DFT results

Compound; Symmetry; Case; Theory; Remark; Result
CsTi₈Ta₈C₈P₄Se₈; P6̄m2, no. 187; -; DFT (r2SCAN); -; net spin moment 0.0 μB per atom
anti-CdI2-type Ti₂O; -; -; DFT (PBEsol); -; mean atomic volume 12 Å^3/atom
Pd7SnSi2; I4/mmm; -; DFT (r2SCAN); -; formation enthalpy -0.6 eV per atom
Mg₂SI₂; P3̄c1, no. 165; -; r2SCAN+rVV10; -; mean atomic volume 27 Å^3/atom
KNa₃SiO₄; P1̄, no. 2; -; DFT (r2SCAN); -; "modulus of rigidity 33 GPa; E 83 GPa"
Cs₂NiTe₂S; P1, no. 1; -; r2SCAN+rVV10; -; formation enthalpy -0.8 eV per atom
Cd15PbGe8Si8P32; P-4; (112) surface; DFT (r2SCAN); may be polar; specific surface energy 0.8 J/m^2
KCuO; Cmcm, no. 63; -; the study of doping limits (r2SCAN, against HSE06's band edges); -; "p-type doping limit above the VBM -0.71 eV; upper limit of the Fermi level under n-type doping, measured down from the CBM 0.32 eV"
Zr₃In₂C₂Bi₂; R3̄m, no. 166; -; DFT (r2SCAN); -; formation enthalpy -0.6 eV per atom
ZrCu4Cd; F-43m; (111) surface; DFT (r2SCAN); on the Cd side of (111), C next to Zr, H to Cu and Zr; "kinetic barrier to dissociative adsorption of CH₄ gas with the r2SCAN meta-GGA 1.29 eV; CH₄ dissociation TS energy (r2SCAN) 1.29 eV"
MgBe₂S₃; Cc, no. 9; (331̄) face; DFT (r2SCAN); -; specific surface energy 0.6 J/m^2
W₃Te₂Se₄; C2/m, no. 12; -; hybrid DFT (HSE06); -; computed E_gap 0.0 eV
Rb₂ScAl₉C₂Se₁₂; P4̄m2, no. 115; (001) face; DFT (r2SCAN); -; specific surface energy 0.7 J/m^2
RbAl₆Si₂F₂₇; R32, no. 155; -; DFT (r2SCAN); -; net spin moment 0.0 μB per atom
CsAgHfSe₃; P2₁/m, no. 11; -; r2SCAN+rVV10; -; bulk modulus 33 GPa
Pt7Ge; Fm-3m; -; DFT (r2SCAN); -; mean atomic volume 15 Å^3/atom
CsLiO; Cmce; -; r2SCAN+rVV10; -; mean atomic volume 19 Å^3/atom
BaCu₂O₄; Cmmm, no. 65; -; r2SCAN+rVV10; -; bulk modulus 73 GPa
La₂O₂(O₂); P1̄, no. 2; -; DFT (r2SCAN); -; mean atomic volume 18 Å^3/atom
LiNi2MnO4; Cmmm; -; r2SCAN+U; -; "OER overpotential 0.79 V; Gibbs free energy change for converting adsorbed OH to adsorbed O 2.02 eV; OH adsorption free energy 0.96 eV"
Bi₃B₄Br₅; R3, no. 146; -; r2SCAN+rVV10; -; formation enthalpy -0.4 eV per atom
La3GdW6O24; P1; -; HSEsol; the magnetic order is undecided; net spin moment 0.2 μB per atom
LiYMgSe₃; C2/m, no. 12; -; r2SCAN+rVV10; -; bulk modulus 54 GPa
PbTiO₄; C2/c, no. 15; -; r2SCAN+rVV10; -; bulk modulus 167 GPa
MnFeAl₂; I4/mmm, no. 139; (110) face; DFT (r2SCAN); -; E_vac − EF 4.1 eV
CaMo₂As₂; P6̄m2, no. 187; -; DFT (r2SCAN); -; mean atomic volume 23 Å^3/atom
SrTh3CN3; Pm-3m; -; hybrid DFT (HSE06); -; "theoretical density 9.74 g/cc; decomposition energy (negative if stable) 104 meV/atom"
K₆Cu₃MnTa₂Se₄S₈; Fddd, no. 70; (001) face; DFT (r2SCAN); -; ionization energy 4.6 eV
Cr3Si-type Mo₃Os; -; (111) face; DFT (r2SCAN); -; specific surface energy 3.2 J/m^2
anti-Ruddlesden-Popper Sr₄Sb₂O; I4/mmm, no. 139; -; r2SCAN+rVV10; -; net spin moment 0.0 μB per atom
MoFe₃B₄; Pm, no. 6; -; DFT (r2SCAN); -; formation enthalpy -0.3 eV per atom
GaAl₃N₄; I4̄2m, no. 121; -; DFT (r2SCAN); -; mean atomic volume 11 Å^3/atom